compound; space group; theory; remark; result
H in Pd with 8 ppm vacancies at 135 °C and +1.2 GPa; -; PBE with harmonic solubility and trapping; positive pressure is hydrostatic tension; common logarithm of the apparent Sieverts' law solubility coefficient in mol/(m³ √Pa) 2.24
LiPr2Ni2 intermetallic; P4/mbm; r2SCAN; -; mean atomic volume 21.8 A^3/atom